crystal & system & method & remark & result \\
\hline
defect-pyrochlore CaTiO3 & stress-free & DFT-LDA & not checked against measurements; the defect-pyrochlore cell's phonons weren't tested & energy relative to perovskite 1947.1 meV per formula unit \\
interstitial O$_2$ in a-InGaZnO with In:Ga:Zn = 1:3:2 & at a site beside a void where it rests at charge 0 as a triplet O2 molecule, with O bonded to no metal, and O bonded to no metal & DD-PBE0 & a learned potential made the glass; not checked against measurements, and a related check on crystals missed; one site in one model & charge-state transition level (0/-2) under the CBM 1.20 eV; charge-state transition level (0/-1) under the CBM 1.17 eV; charge-state transition level (-1/-2) under the CBM 1.22 eV \\
Mo(110), with half a layer of O in threefold hollows (2×1) & Br atom (bonded to Hf, and to Mo of the surface) of intact adsorbed HfBr4, coverage 0.89 per nm² & r2SCAN+rVV10 & partly dissociated, with a bond stretched by over 18% & Br–Hf bond length 2.66 Å; length of the Br-Mo bond to the substrate 2.73 Å; height above the topmost non-hydrogen atom of the adsorbate-free surface 1.6 Å \\
Si & fluorine interstitial, charge +1, atom: Si with 1 F at 1.75 Å and 3 Si at 2.33 Å, 1.7 Å from the defect & HSE06 ΔSCF on r2SCAN geometries & such values missed their lab check; one k-point can split like atoms by about 0.3 eV; the frozen core may make Si's shifts 10 to 20% too large & ΔBE(Si 2p) vs. defect-free bulk 1.66 eV \\
a free-standing (010) film of 6 cation layers cut from monoclinic (P21/c) HfO2 & with 2 HF taken up on each face per 26 Å² cell & r2SCAN+rVV10 & not checked against measurements & surface stress σ$_s$ parallel to the 5.09 Å side of the cell (+ tensile, − compressive) -1.11 N/m; surface stress component perpendicular to the 5.09 Å axis (positive in tension) -1.24 N/m; magnitude of the surface shear stress along the 5.09 Å cell edge 0.48 N/m \\
amorphous InGaZnO4 of low density (4.75 g/cm³) & O atom (bonded to 2 In and 1 Ga; 3.63 Å from the defect) at an O vacancy (charge +2; the missing O was bonded to 2 In and 1 Zn; nearest metals In at 2.5 Å, Zn at 2.6 Å, In at 2.7 Å, Ga at 3.3 Å and Ga at 3.6 Å) & LAK on r2SCAN geometries & such values missed their lab check; a learned potential made the glass; the structure isn't a minimum in HSE06; includes a lasting rearrangement of the glass & ¹⁷O quadrupole coupling constant (C_Q) -5.43 MHz \\
AlMe2Cl adsorbed on GaAs(110), with one OH on each top Ga and one H on each top As & coverage 0.74 per nm², intact & r2SCAN+rVV10 & the surface is metastable, as it has a lower form; at best metastable, as a reacted form is lower in r2SCAN+rVV10 & net charge of the adsorbed species by Bader partitioning 0.02 e; vacuum level shift upon adsorption 0.50 eV \\
aq. reaction forming Si(OH)$_4$ plus GeF(OH)$_3$ from HF plus Si(OH)$_3$(OGe(OH)$_3$) & undissociated molecules at 1 mol/L in pure water, no explicit solvent & PBE0-D3(BJ)/SMD//B3LYP-D4 & checked against only a few measurements; the continuum hydrates HF too weakly & change in Gibbs energy on reaction at 25 °C -24.8 kJ/mol \\
gaseous PbH3 & name: lead trihydride & ωB97M-V without VV10//ωB97X-D3(BJ) & - & μ$_{tot}$ 0.51 D \\
In-Ga-Zn oxide (amorphous, 1:3:6 metal atomic ratio) & Zn atom (with a share of the trapped electrons; neighbours O at 2.03, 2.03 and 2.05 Å; nearest metal Zn at 2.49 Å; 2.82 Å from the defect) at an O vacancy holding one H (charge -1; as H on metal; the missing O was bonded to 1 In and 2 Zn; nearest metals Zn at 1.8 Å, In at 2.1 Å, Zn at 2.8 Å, Zn at 2.8 Å and Zn at 3.0 Å) & HSE06 ΔSCF on r2SCAN geometries & not checked against measurements; a learned potential made the glass; it may ionize in a larger cell; metals trap two of the electrons, and in HSE06 such forms are almost never as stable as charge +1; without the cell's charged background, about 0.2 eV higher per unit of positive charge & Zn 2p core-level shift (CLS) from the mean Zn binding energy in the pristine film -0.31 eV \\
anatase (TiO$_2$) & copper dopant on a titanium site, charge -1, spin 1, about D2d symmetry, nucleus: O with 2 Ti at 1.90 to 1.91 Å and 1 Cu at 1.99 Å, 1.99 Å from the atom with the most spin, mean of 2 alike & r2SCAN on HSE06 geometries & - & e²qQ/h for ¹⁷O 3.01 MHz; local spin population from Voronoi analysis 0.174 electrons \\
pristine (0001) facet of Ru & ordered monolayer of the sulfonic acid C4H10O3S (R-SO3H → RSO3* + ½ H2, R = butyl), 3.17 molecules per nm², 1 per cell & optB88-vdW on rev-vdW-DF2 geometries & this kind of calculation missed its lab check; such changes were mostly too negative; noisy by about 0.05 eV & change in work function after coating (Δφ) -2.35 eV \\